{"compound": "Rb2CoMnS4", "space_group": "Fddd", "method": "HSE06 hybrid DFT", "calculated direct band gap [eV]": 0.87}
{"compound": "ZrU2Rb2S6", "space_group": "C2/m, #12", "method": "r²SCAN+rVV10", "unsigned on-site spin magnetic moment (U, w/ SOC) [μ_B]": 2.24, "unsigned on-site spin magnetic moment (Zr, w/ SOC) [μ_B]": 0.27, "net spin magnetic moment including spin–orbit interaction [μB per formula unit]": 5.77}